With r2SCAN+rVV10, we obtain for the etch step (*Si)2SiF2 + H2O(g) → (*Si)SiF2(OH) + *SiH (H2O breaking the Si-Si back bond; once the site has reacted with 1 F2) on (100) silicon with a 2×1 dimer reconstruction and every dimer atom singly F-terminated (1.18 nm² cell) a ZPE correction to E$_{a}$ (adsorbed state → TS) of 0.00 eV, a zero-point energy correction to the TS energy with respect to the isolated reactants of 0.08 eV, a ZPE correction to the reactant adsorption energy of 0.08 eV and a ZPE correction to the reaction energy (separated reactants → product) of 0.02 eV.

With r2SCAN+rVV10, we obtain for the reaction SiH4(g) → SiH3* + H* (dissociative adsorption) at the two atoms of one dimer (bare Si and bare Si) on clean Si(001)-2×1 with a single P atom immediately beneath the site (2.36 nm² cell) a zero-point vibrational energy (ZPVE) correction to the barrier height, measured from the adsorbed state of -0.01 eV, a ZPE correction to the transition state energy, referenced to the separated reactants of 0.03 eV, a zero-point energy correction to the adsorption energy before reaction of 0.04 eV and a zero-point energy correction to the reaction energy from the separated reactants to the product of 0.06 eV.

Calculations on the etch step *Ga + *AsH + HF(g) + HF(g) → *Ga-F + *AsH-H + HF(g) (HF splitting its H-F bond over Ga and AsH, with a second HF as the proton's relay) on GaAs(110), with one OH on each top Ga and one H on each top As (1.35 nm² cell) with r2SCAN+rVV10 (remark: the surface is metastable, as it has a lower form) yield a ΔZPE of activation from the adsorbed state of -0.11 eV, a ZPE correction to the transition-state energy (vs. separated reactants) of 0.04 eV, a zero-point vibrational energy correction to the coadsorption energy of both reactants before reaction of 0.15 eV and a zero-point contribution to the reaction energy with reactants and products both at infinite separation of 0.01 eV.

With r2SCAN+rVV10, we obtain for the reaction H* + H* → H2(g) (recombinative desorption) at facing atoms of two dimer rows (Si-H and Ge-H) on clean Si(001)-(2×1) apart from the reaction site (2.36 nm² cell) (remark: a bare dimer is flat rather than buckled in some state) a zero-point energy correction to the activation energy of -0.15 eV.

Calculations on the reaction N-H* + AlMe2(OiPr) → N-AlMe(OiPr)* + CH4 (first ligand exchange) on (101)-oriented SiO$_{2}$ in the α-cristobalite phase with a surface NH$_{2}$ concentration of 4.9/nm² (1.63 nm² cell) with r2SCAN+rVV10 (remark: the surface is metastable, as it has a lower form) yield a zero-point vibrational energy (ZPVE) correction to the barrier height, measured from the adsorbed state of -0.07 eV, a ZPE correction to the transition state energy, referenced to the separated reactants of -0.03 eV, a zero-point energy correction to the adsorption energy before reaction of 0.04 eV and a ΔE$_{ZPE}$ of the overall reaction, from separated reactants to separated products of 0.03 eV.

With r2SCAN+rVV10, we obtain for the etch step (*Ge)3GeH + H2O(g) → (*Ge)2GeH(OH) + *GeH (H2O breaking the Ge-Ge back bond) on (111)-oriented germanium in which every top surface atom carries one H atom (1.25 nm² cell) a ZPE correction to E$_{a}$ (adsorbed state → TS) of -0.09 eV, a zero-point energy correction to the TS energy with respect to the isolated reactants of -0.06 eV, a ZPE correction to the reactant adsorption energy of 0.03 eV and a ZPE correction to the reaction energy (separated reactants → product) of 0.00 eV.

With r2SCAN+rVV10, we obtain for the reaction SiMe3* → SiMe2* + Me* (further dissociation; following SiMe3(NMe2) → SiMe3* + NMe2*; the grafted Si is bonded to three Ru of the surface) on bare Ru(0001) (1.01 nm² cell) a zero-point energy correction to the activation energy of -0.01 eV and a change in zero-point energy on reaction of -0.02 eV.

With r2SCAN+rVV10, we obtain for the reaction AsH3(g) → AsH2* + H* (dissociative adsorption; AsH2 goes to the In atom and H to the P atom) at the two atoms of one dimer (bare In and bare P) on bare InP (001) slab with a mixed-dimer 2×4 reconstruction (2.77 nm² cell) a zero-point vibrational energy (ZPVE) correction to the barrier height, measured from the adsorbed state of -0.09 eV, a ZPE correction to the transition state energy, referenced to the separated reactants of -0.05 eV, a zero-point energy correction to the adsorption energy before reaction of 0.04 eV and a zero-point energy correction to the reaction energy from the separated reactants to the product of 0.04 eV.

With r2SCAN+rVV10, we obtain for the reaction N-H* + SiMe2(NMe2)2 → N-SiMe(NMe2)2* + CH4 (first ligand exchange) on β-Si$_{3}$N$_{4}$ (0001) surface with NH$_{2}$ and NH densities of 6.0 and 6.0 nm⁻², respectively (1.50 nm² cell) a zero-point vibrational energy (ZPVE) correction to the barrier height, measured from the adsorbed state of -0.09 eV, a ZPE correction to the transition state energy, referenced to the separated reactants of -0.07 eV, a zero-point energy correction to the adsorption energy before reaction of 0.02 eV and a ΔE$_{ZPE}$ of the overall reaction, from separated reactants to separated products of -0.06 eV.

With r2SCAN+rVV10, we obtain for the etch step *TiF3 + *F → TiF4(g) (the Ti is an adatom, and takes F from the terrace) on (0001) surface of titanium carrying 3.4 F per nm² on the terrace (1.19 nm² cell) (remark: r2SCAN+rVV10's magnetism here may be an artefact) a ZPE correction to the activation energy of -0.02 eV and a zero-point correction to the reaction energy to the separated products of -0.02 eV.

Calculations on the reaction H2S → SH* + H* (dissociative adsorption) on bare α-Al$_{2}$O$_{3}$ surface with (0001) orientation (1.37 nm² cell) with r2SCAN+rVV10 yield a zero-point vibrational energy (ZPVE) correction to the barrier height, measured from the adsorbed state of -0.06 eV, a ZPE correction to the transition state energy, referenced to the separated reactants of 0.03 eV, a zero-point energy correction to the adsorption energy before reaction of 0.09 eV and a zero-point energy correction to the reaction energy from the separated reactants to the product of 0.15 eV.

Calculations on the reaction Sn (adatom) + In (top layer) → Sn (top layer) + In (adatom) (an adatom's exchange into the top layer) on clean InAs(110) (1.57 nm² cell) with r2SCAN+rVV10 yield a zero-point energy correction to the activation energy of 0.00 eV and a change in zero-point energy on reaction of 0.00 eV.